Calculated properties

## Cd₄S₅Te₂Zn₃ (#160), Te_Zn (q = 0) defect (site 2 of 3), 42 atoms per supercell, pure elements as reference
hybrid DFT (HSE06) results
remark: doubtful: it includes the strain energy of another functional's geometry
defect formation energy: 3.06 eV

## AsAuCa (#187), (11-20) surface plane, 15.2 Å thick
r²SCAN+rVV10+SOC results
vacuum work function: 3.91 eV